At the r2SCAN+rVV10 level, monoclinic SnPtS4 (space group C2/m) shows a hole conductivity effective mass (directional harmonic mean) of 0.531 m₀.